Simulation summary

## monoclinic ordered Zn₀.₅Cd₀.₅SnO₃ (space group Cm)
PBE+D3 results
mixing energy relative to ZnSnO₃ and CdSnO₃ in the C2/m structure: 6.513 meV atom⁻¹